[r²SCAN] rutile-type CoO2: net magnetic moment μ = 0.33 μB/atom
[r²SCAN] ordered In0.25Ga0.25Al0.5Sb [No. 82]: net magnetic moment μ = 0.00 μB/atom
[r²SCAN] ZrMnSi [No. 189]: net magnetic moment μ = 0.89 μB/atom
[r²SCAN] chalcopyrite InAlAs2 [I-42d]: net magnetic moment μ = 0.00 μB/atom
[optB86b-vdW] K2PdAu2 [No. 64]: net magnetic moment μ = 0.00 μB/atom
[r²SCAN+rVV10] Cs2AuTl2In3Ga [Imm2]: net magnetic moment μ = 0.00 μB/atom
[r²SCANh] ordered Ba0.125Ca0.875WO4 [No. 81]: net magnetic moment μ = 0.00 μB/atom
[r²SCAN+U] Sr(VO)2(AsO4)2 [No. 19] (remark: the magnetic order is undecided): net magnetic moment μ = 0.00 μB/atom
[r²SCAN+rVV10] In2SbS2 [No. 164]: net magnetic moment μ = 0.00 μB/atom
[r²SCAN] Ti12O23 [No. 12] (remark: the magnetic order is undecided): net magnetic moment μ = 0.04 μB/atom
[r²SCAN] PaSnGe [No. 63]: net magnetic moment μ = 0.00 μB/atom
[r²SCAN] Al2CS [No. 26]: net magnetic moment μ = 0.00 μB/atom
[r²SCAN] Cs6SnO [C2/m]: net magnetic moment μ = 0.00 μB/atom
[r²SCAN] β-Nb2C: net magnetic moment μ = 0.00 μB/atom
[r²SCAN+rVV10] La2CuN3 [No. 71]: net magnetic moment μ = 0.06 μB/atom
[r²SCAN+rVV10] K3TlPt2Te4 [C2]: net magnetic moment μ = 0.00 μB/atom